{"compound": "substitutional P on the Ni site in amorphous Ni₆₀Nb₄₀", "system": "averaged over the different sites", "method": "DFT-r2SCAN", "remark": "not checked against measurements; a learned potential made the glass; some hops differ from the host atom's; only 2 sites gave a value; sites were chosen for an easy hop of the host's atom", "binding energy to a neighbouring Ni vacancy (positive if they attract) [eV]": 0.21}
{"compound": "substitutional In on the Ni site in amorphous Ni₅₅W₄₅", "system": "averaged over the different sites", "method": "RPBE on r²SCAN geometries", "remark": "not checked against measurements; a learned potential made the glass; only 1 site gave a value; sites were chosen for an easy hop of the host's atom", "binding energy to a neighbouring Ni vacancy (positive if they attract) [eV]": -0.37}